Relaxed structures from a DFT study of Ga on Al's site next to Hf on Al's site in AlN (P63mc)

They can include metastable forms and reference structures, such as a clean host or a free molecule. Learned potentials proposed many of the starting structures, and made any amorphous part.

A periodic cell (Al148GaHfN150, charge +1), relaxed in DD-r2SCAN (23.6% exact exchange):
300
Lattice="15.468 0 0 -7.734 13.3956 0 0 0 14.8518" pbc="T T T"
Al -0.001 1.786 0
Al 3.091 1.785 0
Al 6.185 1.78 0.002
Al 9.28 1.78 0.002
Al 12.375 1.785 0
Al -1.546 4.464 0
Al 1.544 4.465 0
Al 4.634 4.462 0.005
Al 7.732 4.464 0.02
Al 10.832 4.461 0.008
Al -3.088 7.147 0.005
Al -0.001 7.146 -0.001
Al 3.087 7.147 0.002
Al 6.184 7.145 0.02
Al 9.279 7.144 0.018
Al -4.636 9.828 0.005
Al -1.546 9.825 0
Al 1.544 9.825 0
Al 4.634 9.827 0.002
Al 7.731 9.831 0.008
Al -6.188 12.505 0
Al -3.094 12.503 -0.001
Al -0.001 12.501 0
Al 3.092 12.502 -0.001
Al 6.185 12.505 0
N -0.001 1.786 1.891
N 3.092 1.786 1.891
N 6.186 1.781 1.891
N 9.28 1.781 1.891
N 12.374 1.785 1.891
N -1.547 4.465 1.891
N 1.545 4.465 1.891
N 4.634 4.463 1.893
N 7.733 4.468 1.922
N 10.832 4.461 1.895
N -3.089 7.147 1.893
N -0.001 7.146 1.889
N 3.088 7.147 1.891
N 6.188 7.143 1.922
N 9.277 7.143 1.921
N -4.636 9.828 1.893
N -1.546 9.825 1.89
N 1.545 9.825 1.891
N 4.634 9.827 1.891
N 7.732 9.83 1.895
N -6.188 12.504 1.891
N -3.093 12.503 1.889
N -0.001 12.502 1.891
N 3.091 12.502 1.889
N 6.186 12.504 1.891
Al 1.545 0.894 2.475
Al 4.636 0.89 2.472
Al 7.733 0.889 2.474
Al 10.83 0.89 2.472
Al 13.921 0.894 2.474
Al -0.001 3.571 2.475
Al 3.086 3.569 2.476
Al 6.174 3.562 2.467
Al 9.291 3.561 2.467
Al 12.38 3.568 2.476
Al 4.624 6.246 2.467
Al 10.841 6.247 2.466
Al -1.542 6.25 2.472
Al 1.541 6.25 2.472
Al 7.733 6.252 2.501
Al -3.089 8.934 2.473
Al -0.001 8.931 2.473
Al 3.088 8.933 2.474
Al 6.182 8.946 2.467
Al 9.283 8.946 2.466
Al -4.64 11.616 2.472
Al -1.547 11.61 2.473
Al 1.545 11.61 2.473
Al 4.638 11.614 2.472
Al 7.733 11.618 2.476
N 1.545 0.895 4.366
N 4.634 0.89 4.362
N 7.733 0.891 4.366
N 10.832 0.89 4.363
N 13.921 0.894 4.366
N -0.001 3.571 4.366
N 3.089 3.57 4.369
N 6.17 3.559 4.356
N 9.295 3.558 4.356
N 12.379 3.569 4.368
N -1.54 6.248 4.362
N 1.541 6.249 4.362
N 4.619 6.245 4.356
N 10.847 6.245 4.356
N -3.091 8.933 4.364
N -0.001 8.931 4.365
N 3.091 8.932 4.366
N 6.181 8.951 4.356
N 9.285 8.952 4.356
N -4.641 11.618 4.362
N -1.548 11.61 4.365
N 1.546 11.61 4.365
N 4.639 11.616 4.363
N 7.733 11.616 4.368
N 7.734 6.252 4.454
Al -0.001 1.786 4.949
Al 3.09 1.784 4.949
Al 6.18 1.77 4.945
Al 9.286 1.769 4.945
Al 12.376 1.783 4.949
Al 7.733 4.404 4.894
Al -1.543 4.465 4.949
Al 1.542 4.465 4.949
Al 4.631 4.461 4.944
Al 10.835 4.459 4.94
Al -3.074 7.148 4.941
Al 0 7.146 4.947
Al 3.075 7.147 4.945
Al 6.133 7.175 4.894
Al 9.334 7.176 4.894
Al -4.628 9.84 4.941
Al -1.543 9.826 4.949
Al 1.542 9.826 4.949
Al 4.628 9.838 4.945
Al 7.732 9.835 4.94
Al -6.187 12.507 4.949
Al -3.093 12.503 4.947
Al -0.001 12.499 4.949
Al 3.092 12.502 4.948
Al 6.184 12.507 4.949
N -0.001 1.786 6.841
N 3.092 1.785 6.842
N 6.176 1.754 6.838
N 9.29 1.754 6.838
N 12.374 1.784 6.842
N 7.733 4.314 6.794
N -1.547 4.466 6.842
N 1.545 4.466 6.842
N 4.644 4.468 6.844
N 10.822 4.465 6.838
N 0.001 7.148 6.839
N -3.056 7.153 6.832
N 3.059 7.152 6.837
N 6.055 7.22 6.794
N 9.414 7.222 6.796
N -1.542 9.827 6.84
N 1.541 9.827 6.84
N 4.617 9.849 6.838
N 7.73 9.821 6.838
N -4.615 9.853 6.832
N -6.187 12.504 6.842
N -3.091 12.503 6.839
N -0.001 12.497 6.84
N 3.09 12.501 6.839
N 6.184 12.504 6.842
Hf 7.733 6.252 7.341
Al 1.543 0.895 7.426
Al 4.63 0.88 7.429
Al 7.733 0.878 7.426
Al 10.836 0.879 7.429
Al 13.922 0.895 7.426
Al 6.15 3.509 7.432
Al 9.315 3.51 7.43
Al -0.001 3.569 7.426
Al 3.084 3.568 7.427
Al 12.382 3.566 7.426
Al 10.905 6.25 7.419
Al -1.529 6.251 7.428
Al 1.529 6.25 7.429
Al 4.566 6.252 7.432
Al -3.081 8.939 7.424
Al -0.001 8.932 7.426
Al 3.079 8.938 7.426
Al 6.15 8.993 7.43
Al 9.317 9 7.419
Al -4.633 11.627 7.428
Al -1.546 11.61 7.426
Al 1.544 11.609 7.426
Al 4.632 11.625 7.429
Al 7.732 11.621 7.426
N 1.545 0.894 9.317
N 4.637 0.892 9.319
N 7.733 0.893 9.318
N 10.828 0.892 9.319
N 13.92 0.894 9.316
N -0.001 3.571 9.317
N 3.093 3.573 9.317
N 6.183 3.565 9.318
N 9.278 3.571 9.318
N 12.375 3.568 9.316
N -1.54 6.25 9.318
N 10.865 6.231 9.3
N 1.544 6.25 9.319
N 4.631 6.252 9.318
N -3.096 8.93 9.317
N -0.001 8.93 9.317
N 3.092 8.931 9.318
N 6.184 8.93 9.318
N 9.281 8.975 9.3
N -4.639 11.617 9.318
N -1.548 11.61 9.317
N 1.546 11.61 9.317
N 4.639 11.612 9.319
N 7.73 11.613 9.316
N 7.692 6.228 9.373
Al -0.001 1.786 9.903
Al 3.09 1.785 9.904
Al 6.182 1.774 9.91
Al 9.282 1.776 9.91
Al 12.376 1.783 9.904
Al 7.727 4.421 9.945
Al -1.545 4.464 9.903
Al 1.543 4.464 9.904
Al 4.634 4.462 9.911
Al 10.835 4.455 9.911
Al -3.075 7.147 9.909
Al 0.001 7.146 9.906
Al 3.08 7.148 9.91
Al 6.144 7.162 9.945
Ga 9.316 7.165 9.948
Al -4.63 9.839 9.909
Al -1.545 9.825 9.903
Al 1.543 9.825 9.903
Al 4.631 9.831 9.909
Al 7.728 9.836 9.911
Al -6.189 12.506 9.903
Al -3.092 12.504 9.906
Al -0.001 12.5 9.903
Al 3.091 12.502 9.906
Al 6.185 12.507 9.904
N -0.001 1.786 11.792
N 3.092 1.786 11.793
N 6.186 1.787 11.798
N 9.279 1.788 11.797
N 12.373 1.786 11.793
N -1.549 4.465 11.793
N 1.546 4.465 11.793
N 4.641 4.467 11.8
N 7.732 4.46 11.816
N 10.824 4.467 11.8
N -3.097 7.143 11.797
N -0.001 7.145 11.794
N 3.092 7.144 11.798
N 6.181 7.146 11.816
N -4.644 9.823 11.797
N -1.549 9.823 11.792
N 1.546 9.824 11.792
N 4.641 9.823 11.797
N 7.733 9.821 11.8
N -6.189 12.502 11.793
N -3.095 12.503 11.794
N -0.001 12.503 11.792
N 3.092 12.503 11.794
N 6.186 12.503 11.793
N 9.281 7.146 11.867
Al 1.544 0.894 12.378
Al 4.637 0.892 12.38
Al 7.733 0.89 12.381
Al 10.828 0.892 12.38
Al 13.921 0.894 12.378
Al -0.001 3.571 12.378
Al 3.089 3.571 12.38
Al 6.181 3.567 12.396
Al 9.283 3.568 12.396
Al 12.376 3.57 12.38
Al 4.631 6.25 12.396
Al 7.724 6.247 12.407
Al 10.838 6.246 12.407
Al -1.545 6.25 12.38
Al 1.543 6.25 12.38
Al -3.094 8.931 12.382
Al -0.001 8.931 12.378
Al 3.09 8.932 12.381
Al 6.184 8.936 12.396
Al 9.28 8.943 12.407
Al -4.642 11.613 12.38
Al -1.548 11.609 12.378
Al 1.545 11.609 12.378
Al 4.639 11.612 12.379
Al 7.732 11.614 12.38
N 1.545 0.894 14.267
N 4.638 0.893 14.269
N 7.733 0.892 14.269
N 10.827 0.893 14.268
N 13.92 0.894 14.268
N -0.001 3.572 14.267
N 3.091 3.572 14.268
N 6.186 3.572 14.284
N 9.279 3.573 14.284
N 12.374 3.572 14.269
N 7.729 6.25 14.294
N -1.547 6.251 14.269
N 1.545 6.251 14.269
N 4.639 6.252 14.284
N 10.828 6.25 14.291
N -3.094 8.931 14.27
N -0.001 8.931 14.267
N 3.091 8.931 14.269
N 6.186 8.93 14.284
N 9.279 8.933 14.291
N -4.642 11.611 14.269
N -1.548 11.61 14.267
N 1.545 11.61 14.267
N 4.639 11.61 14.268
N 7.732 11.611 14.269

A periodic cell (Al148GaHfN150, net moment 1 μB), relaxed in DD-r2SCAN (23.6% exact exchange):
300
Lattice="15.468 0 0 -7.734 13.3956 0 0 0 14.8518" pbc="T T T"
Al 0 1.787 -0.001
Al 3.092 1.786 0
Al 6.186 1.781 0.004
Al 9.281 1.781 0.004
Al 12.375 1.785 0
Al 4.635 4.46 0
Al 7.733 4.463 0.011
Al 10.832 4.459 0.003
Al -3.086 7.148 0.001
Al 6.186 7.144 0.009
Al 9.278 7.143 0.006
Al -4.634 9.829 -0.001
Al -1.546 9.824 0.002
Al 1.545 9.824 0.003
Al -3.093 12.503 0.002
Al -0.001 12.501 0.003
Al 3.092 12.503 0.002
Al 6.185 12.506 -0.001
N 0 1.787 1.889
N 3.093 1.785 1.89
N 6.187 1.781 1.893
N 9.28 1.781 1.892
N 12.374 1.785 1.89
N -1.546 4.465 1.888
N 1.546 4.465 1.889
N 4.635 4.457 1.885
N 7.733 4.466 1.91
N 10.832 4.456 1.887
N -3.084 7.15 1.885
N 0 7.147 1.887
N 3.085 7.149 1.884
N 6.187 7.142 1.908
N 9.279 7.142 1.907
N -4.633 9.829 1.884
N -1.546 9.825 1.893
N 1.546 9.824 1.893
N 4.633 9.828 1.882
N 7.733 9.834 1.879
N -6.184 12.507 1.886
N -3.092 12.502 1.891
N 0 12.501 1.893
N 3.092 12.502 1.892
N 6.183 12.506 1.886
Al 1.546 0.894 2.475
Al 4.638 0.89 2.476
Al 7.734 0.889 2.478
Al 10.829 0.89 2.476
Al 13.921 0.894 2.475
Al 0 3.572 2.474
Al 3.089 3.569 2.475
Al 6.179 3.565 2.471
Al 9.287 3.565 2.471
Al 12.379 3.568 2.475
Al 4.622 6.244 2.452
Al 7.734 6.25 2.494
Al 10.845 6.244 2.451
Al -1.542 6.251 2.471
Al 1.543 6.251 2.472
Al -3.093 8.934 2.477
Al 0 8.931 2.477
Al 3.093 8.934 2.477
Al 6.184 8.947 2.454
Al 9.282 8.947 2.453
Al -4.64 11.612 2.476
Al -1.547 11.61 2.478
Al 1.547 11.609 2.478
Al 4.639 11.611 2.476
Al 7.733 11.621 2.465
N 4.607 6.236 4.33
N 10.862 6.236 4.329
N 6.185 8.952 4.331
N 9.282 8.953 4.331
N 7.734 11.629 4.347
N 1.546 0.897 4.364
N 4.636 0.889 4.365
N 7.734 0.891 4.369
N 10.832 0.889 4.365
N 13.922 0.896 4.364
N 0 3.571 4.364
N 3.088 3.568 4.366
N 6.176 3.562 4.359
N 9.291 3.561 4.358
N 12.38 3.567 4.365
N -1.538 6.248 4.359
N 1.539 6.249 4.36
N 7.734 6.255 4.432
N -3.097 8.933 4.368
N 0 8.931 4.368
N 3.098 8.932 4.37
N -4.642 11.613 4.365
N -1.548 11.61 4.368
N 1.547 11.609 4.368
N 4.642 11.611 4.366
Al 0 1.786 4.949
Al 7.734 4.419 4.933
Al -1.544 4.465 4.949
Al 1.544 4.465 4.949
Al 4.633 4.462 4.944
Al 10.835 4.46 4.94
Al -3.076 7.145 4.941
Al 0.001 7.145 4.949
Al 3.078 7.145 4.945
Al 6.123 7.17 4.866
Al 9.346 7.171 4.867
Al 7.733 9.845 4.924
Al -6.188 12.507 4.949
Al 6.187 12.507 4.949
Al 3.091 1.784 4.951
Al 6.181 1.775 4.952
Al 9.286 1.774 4.952
Al 12.376 1.783 4.951
Al -4.646 9.83 4.962
Al -1.548 9.824 4.954
Al 1.549 9.824 4.954
Al 4.647 9.828 4.967
Al -3.096 12.5 4.953
Al 0 12.499 4.954
Al 3.096 12.499 4.953
N 5.991 7.203 6.725
N 9.479 7.205 6.726
N 0 1.789 6.841
N 3.092 1.786 6.843
N 6.174 1.755 6.841
N 9.294 1.755 6.842
N 12.375 1.784 6.842
N 7.734 4.329 6.819
N -1.544 4.464 6.842
N 1.544 4.465 6.842
N 4.637 4.458 6.841
N 10.831 4.455 6.835
N -3.044 7.149 6.83
N 0.001 7.147 6.839
N 3.049 7.147 6.836
N -1.548 9.824 6.844
N 1.549 9.824 6.844
N 7.731 9.886 6.794
N -6.184 12.517 6.841
N -3.097 12.496 6.842
N 0 12.495 6.844
N 3.097 12.495 6.843
N 6.183 12.517 6.841
N -4.653 9.833 6.851
N 4.656 9.83 6.857
Hf 7.733 6.384 7.345
Al 1.546 0.898 7.427
Al 4.63 0.878 7.429
Al 7.734 0.883 7.426
Al 10.838 0.878 7.429
Al 13.922 0.898 7.427
Al 6.169 3.527 7.432
Al 9.299 3.528 7.431
Al 0 3.57 7.426
Al 3.087 3.567 7.427
Al 12.381 3.565 7.425
Al 4.564 6.246 7.418
Al 10.909 6.243 7.405
Al -1.527 6.251 7.428
Al 1.529 6.25 7.429
Al -3.104 8.936 7.423
Al 0 8.932 7.424
Al 3.103 8.935 7.425
Al 9.228 8.939 7.446
Al -4.646 11.609 7.429
Al -1.549 11.607 7.427
Al 1.549 11.607 7.427
Al 4.646 11.608 7.43
Al 7.733 11.634 7.419
Al 6.241 8.932 7.458
N 1.546 0.898 9.319
N 4.636 0.891 9.32
N 7.733 0.89 9.32
N 10.83 0.891 9.32
N 13.921 0.897 9.319
N 0 3.573 9.317
N 3.093 3.574 9.319
N 6.179 3.556 9.323
N 9.284 3.562 9.323
N 12.376 3.569 9.318
N 10.861 6.233 9.293
N -1.54 6.25 9.32
N 1.544 6.25 9.321
N 4.636 6.255 9.312
N -3.092 8.931 9.319
N 0 8.93 9.317
N 3.09 8.932 9.321
N 9.295 8.993 9.34
N -4.637 11.623 9.322
N -1.547 11.61 9.319
N 1.546 11.61 9.319
N 4.638 11.617 9.323
N 7.731 11.618 9.316
N 7.69 6.198 9.415
N 6.17 8.948 9.361
Al -0.001 1.788 9.902
Al 3.092 1.786 9.903
Al 6.182 1.773 9.908
Al 9.284 1.775 9.907
Al 12.375 1.784 9.903
Al 7.728 4.415 9.94
Al -1.546 4.464 9.902
Al 1.545 4.465 9.902
Al 4.64 4.466 9.905
Al 10.83 4.459 9.905
Al -3.083 7.147 9.904
Al 0.001 7.146 9.904
Al 3.087 7.148 9.905
Al 6.165 7.165 9.94
Ga 9.291 7.167 9.937
Al -4.624 9.844 9.913
Al -1.545 9.824 9.9
Al 1.544 9.824 9.901
Al 4.627 9.836 9.913
Al 7.727 9.836 9.918
Al -6.188 12.506 9.901
Al -3.092 12.505 9.904
Al 0 12.499 9.903
Al 3.092 12.503 9.905
Al 6.185 12.507 9.902
N -0.001 1.788 11.793
N 3.094 1.787 11.793
N 6.186 1.782 11.798
N 9.281 1.783 11.798
N 12.373 1.786 11.794
N 7.733 4.448 11.822
N -1.547 4.465 11.792
N 1.546 4.465 11.793
N 4.641 4.466 11.798
N 10.825 4.467 11.798
N -3.095 7.143 11.795
N -0.001 7.146 11.794
N 3.092 7.144 11.796
N 6.178 7.147 11.821
N -4.635 9.828 11.805
N -1.546 9.824 11.792
N 1.544 9.824 11.792
N 4.632 9.829 11.806
N 7.733 9.827 11.81
N -6.187 12.505 11.793
N -3.092 12.504 11.795
N -0.001 12.502 11.794
N 3.09 12.504 11.795
N 6.185 12.506 11.794
N 9.285 7.146 11.869
Al 1.546 0.895 12.376
Al 4.638 0.891 12.38
Al 7.733 0.89 12.381
Al 10.828 0.891 12.38
Al 13.921 0.895 12.377
Al -0.001 3.572 12.377
Al 3.091 3.572 12.376
Al 6.182 3.564 12.391
Al 9.284 3.566 12.392
Al 12.375 3.571 12.376
Al 7.725 6.243 12.392
Al 10.836 6.247 12.4
Al -1.546 6.251 12.376
Al 1.544 6.251 12.376
Al 4.633 6.251 12.391
Al -3.091 8.932 12.379
Al -0.001 8.932 12.377
Al 3.088 8.933 12.379
Al 6.182 8.937 12.387
Al 9.284 8.944 12.397
Al -4.639 11.615 12.379
Al -1.547 11.609 12.378
Al 1.546 11.609 12.378
Al 4.638 11.614 12.379
Al 7.733 11.616 12.379
N 1.546 0.896 14.266
N 4.639 0.893 14.27
N 7.733 0.891 14.271
N 10.827 0.893 14.27
N 13.921 0.896 14.266
N -0.001 3.572 14.266
N 3.091 3.571 14.265
N 6.185 3.569 14.28
N 9.281 3.57 14.28
N 12.376 3.571 14.266
N 7.73 6.247 14.284
N 10.832 6.249 14.287
N -1.545 6.25 14.265
N 1.544 6.25 14.266
N 4.637 6.25 14.281
N -3.09 8.931 14.268
N -0.001 8.931 14.268
N 3.089 8.931 14.267
N 6.184 8.931 14.278
N 9.282 8.934 14.285
N -4.64 11.614 14.268
N -1.547 11.61 14.269
N 1.546 11.61 14.269
N 4.639 11.614 14.268
N 7.733 11.617 14.268
Al -1.546 4.465 14.85
Al 0 7.146 14.85
Al 3.086 7.148 14.85
Al 4.634 9.828 14.848
Al 7.732 9.832 14.848
Al 1.545 4.465 14.85
Al -6.186 12.506 14.85

A periodic cell (Al148GaHfN150, charge -1), relaxed in DD-r2SCAN (23.6% exact exchange):
300
Lattice="15.468 0 0 -7.734 13.3956 0 0 0 14.8518" pbc="T T T"
Ga 6.068 1.718 0.029
Al 9.257 1.778 -0.001
Al 4.653 4.436 0.005
Al 7.715 4.449 -0.001
Al 10.814 4.458 0.004
Al 6.183 7.133 -0.001
Al 4.636 9.821 0
Al -0.019 12.529 0.005
Al 3.081 12.505 -0.001
N 2.976 1.875 1.813
N -3.076 12.357 1.813
N -0.026 1.794 1.882
N 9.319 1.783 1.894
N 12.382 1.79 1.887
N -1.553 4.469 1.888
N 1.53 4.493 1.882
N 4.656 4.466 1.912
N 7.75 4.5 1.894
N 10.822 4.463 1.897
N -3.094 7.138 1.888
N -0.003 7.143 1.888
N 3.091 7.149 1.888
N 6.189 7.15 1.895
N 9.288 7.15 1.887
N -4.647 9.798 1.882
N -1.531 9.796 1.882
N 1.549 9.82 1.888
N 4.642 9.825 1.891
N 7.735 9.825 1.888
N -6.179 12.508 1.874
N 0.008 12.517 1.912
N 3.099 12.502 1.895
N 6.189 12.504 1.888
Hf 4.753 0.958 2.261
Al 1.512 0.903 2.462
Al 10.852 0.895 2.481
Al 13.915 0.894 2.474
Al -0.006 3.579 2.467
Al 3.074 3.625 2.477
Al 9.268 3.565 2.491
Al 12.37 3.573 2.474
Al 10.826 6.248 2.474
Al -1.548 6.251 2.473
Al 1.542 6.265 2.475
Al 4.638 6.264 2.482
Al 7.747 6.272 2.481
Al -3.091 8.922 2.467
Al 0.009 8.92 2.475
Al 3.096 8.932 2.474
Al 6.188 8.934 2.476
Al 9.278 8.925 2.474
Al -4.65 11.575 2.462
Al -1.511 11.567 2.477
Al 1.556 11.602 2.482
Al 4.644 11.609 2.476
Al 7.737 11.612 2.466
Al 7.866 0.878 2.64
Al 6.24 3.694 2.64
N 6.432 1.928 2.813
N 1.543 0.903 4.351
N 4.602 0.871 4.442
N 10.874 0.894 4.373
N 13.933 0.894 4.364
N 0 3.578 4.359
N 3.092 3.588 4.368
N 9.285 3.575 4.388
N 12.381 3.575 4.367
N -1.545 6.253 4.364
N 1.545 6.259 4.367
N 4.626 6.29 4.371
N 7.757 6.292 4.373
N 10.833 6.256 4.367
N -3.089 8.928 4.359
N 0.006 8.926 4.367
N 3.099 8.934 4.364
N 6.192 8.94 4.367
N 9.287 8.941 4.364
N -4.635 11.602 4.351
N -1.534 11.601 4.368
N 1.573 11.578 4.371
N 4.651 11.61 4.367
N 7.742 11.615 4.357
N 7.902 0.801 4.531
N 6.191 3.764 4.531
Al 6.259 1.828 4.747
Al 0.004 1.792 4.945
Al -1.545 4.469 4.949
Al -3.09 7.145 4.949
Al -4.634 9.825 4.945
Al 7.739 9.83 4.947
Al -6.176 12.51 4.934
Al 6.195 12.505 4.947
Al 3.094 1.793 4.963
Al 9.348 1.789 5.014
Al 12.398 1.79 4.957
Al 1.542 4.472 4.95
Al 4.616 4.521 5.004
Al 7.769 4.523 5.014
Al 10.834 4.47 4.954
Al -0.001 7.144 4.953
Al 3.088 7.16 4.956
Al 6.191 7.151 4.953
Al 9.295 7.163 4.957
Al -1.544 9.817 4.95
Al 1.557 9.811 4.956
Al 4.644 9.826 4.951
Al -3.088 12.5 4.963
Al 0.035 12.454 5.004
Al 3.101 12.504 4.954
N 0 1.79 6.835
N 3.081 1.801 6.848
N 6.209 1.799 6.78
N 12.388 1.789 6.847
N -1.545 4.468 6.84
N 1.537 4.474 6.838
N 10.842 4.474 6.845
N -3.091 7.145 6.84
N -0.001 7.144 6.843
N 3.09 7.153 6.847
N 6.19 7.151 6.846
N 9.29 7.155 6.847
N -4.637 9.822 6.835
N -1.545 9.811 6.838
N 1.552 9.816 6.847
N 4.642 9.825 6.843
N 7.737 9.827 6.838
N -6.185 12.504 6.826
N -3.088 12.485 6.848
N 3.1 12.502 6.846
N 6.191 12.504 6.838
N 9.323 1.805 6.889
N 4.613 4.491 6.881
N 7.771 4.494 6.889
N 0.008 12.467 6.881
Al 1.547 0.894 7.416
Al 4.668 0.909 7.358
Al 7.735 0.9 7.371
Al 10.846 0.891 7.445
Al 13.928 0.894 7.426
Al -0.001 3.575 7.422
Al 3.083 3.582 7.43
Al 6.193 3.571 7.371
Al 12.379 3.574 7.429
Al -1.546 6.252 7.426
Al 1.547 6.255 7.427
Al 4.639 6.267 7.441
Al 7.741 6.269 7.445
Al 10.832 6.255 7.429
Al -3.093 8.929 7.422
Al 0.003 8.929 7.427
Al 3.096 8.932 7.434
Al 6.19 8.935 7.427
Al 9.284 8.936 7.426
Al -4.64 11.61 7.416
Al -1.544 11.596 7.43
Al 1.559 11.601 7.441
Al 4.645 11.61 7.427
Al 7.738 11.612 7.419
Al 9.3 3.584 7.451
N 1.533 0.887 9.3
N 4.635 0.891 9.274
N 7.736 0.891 9.284
N 10.837 0.886 9.328
N 13.918 0.891 9.315
N -0.005 3.574 9.311
N 3.081 3.582 9.309
N 6.186 3.575 9.284
N 9.29 3.578 9.33
N 12.374 3.572 9.32
N -1.548 6.251 9.317
N 1.545 6.255 9.317
N 4.639 6.265 9.324
N 7.732 6.264 9.328
N 10.827 6.252 9.32
N -3.095 8.926 9.311
N 0.002 8.928 9.317
N 3.094 8.931 9.324
N 6.186 8.933 9.318
N 9.277 8.93 9.315
N -4.653 11.601 9.3
N -1.545 11.594 9.309
N 1.558 11.602 9.324
N 4.642 11.608 9.318
N 7.729 11.607 9.309
Al -0.005 1.787 9.893
Al 3.086 1.788 9.854
Al 6.185 1.785 9.856
Al 9.276 1.783 9.883
Al 12.373 1.786 9.906
Al -1.55 4.465 9.902
Al 1.541 4.468 9.897
Al 4.643 4.465 9.874
Al 7.728 4.463 9.883
Al 10.828 4.466 9.911
Al -3.096 7.143 9.902
Al -0.002 7.144 9.901
Al 3.093 7.145 9.908
Al 6.185 7.148 9.91
Al 9.28 7.144 9.906
Al -4.643 9.82 9.893
Al -1.548 9.818 9.897
Al 1.547 9.823 9.908
Al 4.64 9.824 9.905
Al 7.732 9.823 9.899
Al -6.192 12.5 9.886
Al -3.096 12.496 9.854
Al 0.001 12.506 9.874
Al 3.095 12.5 9.91
Al 6.186 12.502 9.899
N 3.057 1.799 11.732
N 6.165 1.773 11.747
N -3.101 12.465 11.732
N -0.018 1.788 11.779
N 9.274 1.786 11.771
N 12.366 1.786 11.794
N -1.554 4.465 11.792
N 1.533 4.471 11.784
N 4.634 4.466 11.761
N 7.73 4.46 11.771
N 10.824 4.464 11.798
N -3.098 7.139 11.792
N -0.005 7.142 11.79
N 3.091 7.143 11.797
N 6.182 7.143 11.798
N 9.276 7.137 11.794
N -4.648 9.807 11.779
N -1.549 9.809 11.784
N 1.544 9.822 11.797
N 4.638 9.823 11.795
N 7.728 9.82 11.79
N -6.198 12.497 11.774
N -0.002 12.497 11.761
N 3.089 12.5 11.798
N 6.181 12.5 11.79
Al 1.532 0.891 12.348
Al 4.595 0.867 12.282
Al 7.717 0.893 12.349
Al 3.09 3.577 12.339
Al 6.178 3.558 12.349
Al -4.65 11.598 12.347
Al -1.545 11.605 12.339
Al 10.811 0.895 12.375
Al 13.91 0.892 12.373
Al -0.007 3.571 12.37
Al 9.268 3.565 12.37
Al 12.367 3.571 12.38
Al -1.551 6.25 12.375
Al 4.638 6.238 12.379
Al 7.727 6.237 12.375
Al 10.822 6.246 12.38
Al 1.542 6.252 12.374
Al -3.098 8.926 12.37
Al -0.002 8.927 12.374
Al 3.091 8.929 12.38
Al 6.183 8.926 12.38
Al 9.274 8.922 12.373
Al 1.534 11.615 12.379
Al 4.634 11.609 12.38
Al 7.727 11.606 12.372
N 4.422 0.768 14.098
N 1.481 0.886 14.235
N 7.757 0.877 14.212
N 3.083 3.587 14.231
N 6.184 3.602 14.212
N -4.68 11.557 14.235
N -1.54 11.594 14.231
N 10.819 0.893 14.265
N 13.899 0.89 14.261
N -0.01 3.575 14.263
N 9.273 3.568 14.266
N 12.367 3.573 14.27
N -1.55 6.25 14.265
N 4.634 6.241 14.274
N 7.729 6.245 14.265
N 10.824 6.246 14.27
N 1.541 6.255 14.262
N -3.097 8.922 14.263
N 0 8.924 14.263
N 3.091 8.929 14.269
N 6.18 8.925 14.27
N 9.266 8.913 14.261
N 1.534 11.61 14.274
N 4.632 11.607 14.27
N 7.72 11.602 14.262
Al -0.031 1.787 14.842
Al 3.029 1.793 14.754
Al 12.359 1.785 14.848
Al -1.555 4.466 14.85
Al 1.542 4.469 14.839
Al -3.098 7.138 14.85
Al -0.003 7.143 14.849
Al 3.092 7.14 14.848
Al 9.272 7.132 14.848
Al -4.655 9.797 14.842
Al -1.546 9.818 14.839
Al 1.542 9.825 14.848
Al 7.728 9.817 14.847
Al -3.12 12.444 14.754
Al -6.195 12.498 14.825
Al 6.178 12.502 14.847
